Calculated properties

With ωB97X-D3(BJ), we obtain for gaseous Zr(OEt)⁺ (triplet, cation of: ethoxozirconium) a zero-point energy E_ZP of 1.922 eV. Calculations on an O atom (bonded to 1 In, 1 Ga and 1 Zn; 2.92 Å from the defect) at an O vacancy (charge +2; the missing O was bonded to 2 In, 1 Ga and 1 Zn; nearest metals Ga at 2.0 Å, In at 2.1 Å, In at 2.5 Å, Zn at 2.6 Å and Zn at 3.2 Å) in amorphous oxide with a metal composition of In:Ga:Zn = 4:2:3 with DFT (r2SCAN) (remark: such values missed their lab check; a learned potential made the glass) yield a nuclear quadrupole coupling constant C_Q of ¹⁷O of 4.64 MHz and a η (EFG) of 0.51. With transition-state theory on HSE06-D3(BJ)//r2SCAN+rVV10, we obtain for the etch step (*Ge)2GeCl2 + HCl(g) → (*Ge)GeCl3 + *GeH (HCl breaking the Ge-Ge back bond; once the site has reacted with 1 HCl) on Ge(100)-(2×1):Cl with one Cl on each dimer atom (1.28 nm^2 surface supercell) (remark: r2SCAN+rVV10 missed its lab check on barriers; includes the strain of a crowded layer) a log10 of the pseudo-first-order rate constant in s⁻¹ per free site, from the gas at 1 Torr and 25 °C of -21.6, a log10 of the pseudo-first-order rate constant in s⁻¹ per free site, from the gas at 1 Torr and 250 °C of -11.2, a log10 of the pseudo-first-order rate constant in s⁻¹ per free site, from the gas at 1 Torr and 600 °C of -5.5, a lg(k/s⁻¹) at 25 °C, reactant already adsorbed of -15.9 and a lg(k/s⁻¹) at 250 °C, reactant already adsorbed of -4.3. Calculations on an O atom (bonded to 2 In and 1 Ga; 3.04 Å from the defect) at an O vacancy (charge +2; the missing O was bonded to 2 In and 1 Zn; nearest metals In at 2.2 Å, Ga at 2.4 Å, Zn at 2.7 Å, Ga at 3.0 Å and In at 3.0 Å) in amorphous InGaZnO4 with LAK on r2SCAN geometries (remark: such values missed their lab check; a learned potential made the glass) yield a nuclear quadrupole coupling constant C_Q of ¹⁷O of 5.47 MHz. With r2SCAN-D4//ωB97X-D3(BJ), we obtain for gaseous tBuNHNH2 (name: tert-butylhydrazine) (remark: this method's mean absolute error is over its lab check's limit) an IE_v of 8.64 eV. With HSE06+rVV10 on r2SCAN+rVV10 geometries, we obtain for one hafnium atom on an unsupported, defect-free monolayer of 1H-MoTe₂ (remark: not checked against measurements; the top is a crossing of two electronic states; assumes that the spin changes freely) a barrier to cross the sheet from its most stable binding site of 4.68 eV. Calculations on the etch step (*N)2SiF2 + HF(g) + NH3(g) → (*N)SiF3 + *NH + NH3(g) (HF breaking the Si-N back bond, with NH3 as the proton's relay; once the site has reacted with 1 HF; the site also has a dative bond to *NH2) on β-phase Si₃N₄ (0001) surface functionalized with OH at 6.0 groups/nm² and NH at 6.0 groups/nm² (supercell cross-section 1.50 nm²) with rev-vdW-DF2//r2SCAN+rVV10 (remark: r2SCAN+rVV10 missed its lab check on barriers; a higher saddle may lie on the way; a lower path may exist; the saddle covers only a later part of the step; the surface is metastable, as it has a lower form) yield a transition-state energy relative to the separated reactants of -0.05 eV. Calculations on wurtzite Al0.83Sc0.17N with Gd on 8.33% of the cation sites (stress-free, one quasi-random Al36Sc8Gd4N48 cell, single domain) with DFT (r2SCAN) (remark: the same calculation in r2SCAN+rVV10 missed its lab check) yield a piezoelectric charge constant d33 of 12.6 pm/V, a piezoelectric charge constant d31 of -4.9 pm/V, a piezoelectric charge constant d15 of -3.2 pm/V and an effective piezoelectric coefficient d33,f of a clamped film along c of 7.89 pm/V. With r2SCAN on r2SCAN+rVV10 geometries, we obtain for a surface Ni atom (bonded to H, 6 Al and 4 Ni; 0.2 Å below the adsorbate-free surface's top heavy atom; one of 2 alike) beside reacted SiH(NMe2)3 (split into C6H18N3Si (on Al and Ni) and H (on Ni)) on clean NiAl(110) surface (surface coverage 1.08 nm⁻²) (remark: other products may be lower) an initial-state Bader charge of Ni (no core hole) of -1.40 e and a Bader charge on core-ionised Ni, counting the hole's positive charge of -0.62 e. Calculations on the aqueous reaction HOOCCOOH + Al(OH)2(OAl(OH)2(H2O))(H2O) → Al(OH)2(OC(O)(C(O)(OH)))(H2O) + Al(OH)3(H2O) (undissociated molecules at 1 mol/L in pure water, no explicit solvent) with ωB97M-V/SMD//B3LYP-D4 (remark: checked against only a few measurements) yield a reaction Gibbs energy Δ_rG at 25 °C of 14.6 kJ/mol and a reaction electronic energy of 21.2 kJ/mol. Calculations on wurtzite GaN:Ca (6.25% of cation sites) with compensating N vacancies (2.08% of N sites) (zero pressure, one Ga₄₅Ca₃N₄₇ SQS) with DFT (r2SCAN) (remark: not checked against measurements) yield a longitudinal bulk acoustic wave velocity along the c axis, open circuit of 7.67 km s⁻¹. Calculations on the reaction in which HO₂⁻ in water oxidizes the silicon–silicon bond of the Si model cluster SiH(SiH₃)(OH)-SiH₃ (multistep oxidation in 1 M etchant with 3 extra explicit solvent waters) with B3LYP-D4/C-PCM (remark: this method missed its lab check) yield a free energy difference at 25 °C between the two points that fix the ωB97M-V barrier (upper minus lower) of 39.0 kJ/mol. Calculations on wurtzite ZnO containing 16.7 at.% calcium relative to total cations (zero pressure, one Zn₄₀Ca₈O₄₈ SQS) with r2SCAN+rVV10 yield an effective CN of Zn of 4.0, a mean bond length at Zn sites of 1.974 Å, an effective CN of Ca of 4.0, a mean bond length at Ca sites of 2.210 Å, an effective CN of O of 3.8 and a mean bond length at O sites of 1.994 Å. With hybrid DFT (HSE06), we obtain for a Si vacancy with added H near the interface of SiO2 on the polar faces of 4H-SiC (3.2 Å deep in 4H-SiC, interface 1, Si-face (0001) 4H-SiC/SiO₂) (remark: one site in one model; the passivant doesn't stay bonded at the defect; the defect moves or rebonds away from this site; this method missed its lab check) an E(+3/+1) − E_V in terms of the 4H-SiC valence band edge of 0.22 eV. With hybrid DFT (HSE06), we obtain for a native In interstitial (Inᵢ) in zinc blende InP (space group #216) (charge +2, spin 1/2, about Td symmetry, nucleus: P with 4 In at 2.52 to 2.57 Å, 4.96 Å from the atom with the most spin, mean of 12 alike) (remark: the isotropic part lacks core polarization) a weakest principal phosphorus-31 hyperfine coupling of 6.86 MHz, a ³¹P A-tensor principal component of second-largest magnitude of 7.00 MHz and a ³¹P principal hyperfine coupling constant (largest in magnitude) of 9.83 MHz. Calculations on the reaction C2H3O2* → CH3* + CO2 at a full inhibitor layer of acetic acid (bound by AcOH → C2H3O2* + ½ H2; 5.6 per nm²) on clean TiN(100) surface (simulation cell cross-section 1.78 nm²) with transition-state theory on r2SCAN+rVV10 (remark: this method missed its lab check on layers' densities and losses; a higher saddle may lie on the way; faster ways of decomposing weren't searched; with estimated vibrations) yield a log10 of the site-normalized net reaction rate in s⁻¹ at 150 °C, with competing channels neglected of -17.5, a log10 of the site-normalized net reaction rate in s⁻¹ at 250 °C, with competing channels neglected of -11.5, a log10 of the site-normalized net reaction rate in s⁻¹ at 350 °C, with competing channels neglected of -7.5 and a log10 of the site-normalized net reaction rate in s⁻¹ at 450 °C, with competing channels neglected of -4.6. Calculations on wurtzite GaN with Ca on 25% of the cation sites and Sn on 25% of the cation sites (stress-free, one quasi-random Ga24Ca12Sn12N48 cell, single domain) with r2SCAN+rVV10 (remark: not checked against measurements; the gap is narrow, which makes responses unsure) yield a C11 of 217 GPa, a C12 of 108 GPa, a C13 of 98 GPa, a C33 of 213 GPa and a C44 of 58 GPa. Calculations on one He atom in amorphous AlN (at one cell's lowest site, centred 2.28 Å from the nearest atom of the undisturbed glass, closest contact He to Al 2.32 Å) with PBE0-D3(BJ) on r2SCAN+rVV10 geometries (remark: not checked against measurements; a learned potential made the glass) yield a solution energy (relative to the free gas, negative if bound) of 0.55 eV. Calculations on dissociation of adsorbed cyclo[C(CHCH)CHCHCHCH] into cyclo[C(CHC)CHCHCHCH]* and H* on Co(0001) with rev-vdW-DF2 (remark: this method missed its lab check) yield a forward barrier E_a,fwd, referenced to the adsorbed reactant of 0.47 eV. With transition-state theory on r2SCAN+rVV10, we obtain for the reaction Si-O + H2O → Si-OH + H-O of one molecule with one Si-O bond in La₂Si₂O₇ (amorphous) (at a representative 1.64 Å Si–O bond, with the attacked Si coordinated by 4 O, and the leaving O by 1 Si and 2 La at 95° and 118° to that bond) (remark: not checked against measurements; a learned potential made the glass; other bonds change too; the highest of 3 saddles; includes the molecule's move from another atom, where it may react more easily; rough, as the saddle's unstable mode wasn't resolved; a higher saddle may lie on the way; no tunnelling or back reaction) a log10(A/s⁻¹) at 25 °C (ZPE term included in A) of 13.5, a log10(A/s⁻¹) at 400 °C (ZPE term included in A) of 13.3 and a log10(A/s⁻¹) at 900 °C (ZPE term included in A) of 13.4. Calculations on vacancy-assisted diffusion of substitutional Ag on Ni sites in MnP-type NiSi (space group #62) (path: the lowest for long-range travel) with DFT (r2SCAN) (remark: a rival form or path lies close; not checked against measurements) yield a migration volume (positive if pressure raises the barrier) of 4.8 Å3, a strain derivative of the migration barrier for biaxial strain in the (001) plane (tensile positive) of -20 meV/% and a change in migration barrier per unit tensile strain, uniaxial stress along [100] of 13 meV/%. Calculations on gaseous B(AsH3)⁻ (in loosely held pieces, anion of: (arsine)boron) with ωB97M-V//ωB97X-D3(BJ) yield a ground-state spin multiplicity (2S + 1) of 3. Calculations on aqueous Ge(GeH3)2(OH)-SiH3 (before any attack on the bond shown by the dash) with B3LYP-D4/C-PCM yield a Ge–Si distance to the leaving group of 2.396 Å. Calculations on the Ge-vacancy pair (Ge(Si)–Vac(O)) in low quartz (SiO₂) (charge -1, spin 1/2, about C1 symmetry, nucleus: Si with 4 O at 1.57 to 1.63 Å, 3.27 Å from the atom with the most spin) with r2SCAN on HSE06 geometries (remark: a lower, rearranged state exists; the isotropic part lacks core polarization) yield a ²⁹Si a_iso of -33.5 MHz and an A_dip(²⁹Si) (A∥ = A_iso + 2A_dip) of -2.53 MHz.